CoPt$_{2}$Ni$_{2}$ (space group R3m), (11$\bar{2}$0) face, 9.2 Å film; r²SCAN; surface energy: 2.02 J/m2